Computed values

NiWP (P-62m, hexagonal) by DFT-HSE06 => calculated E_g 0.00 eV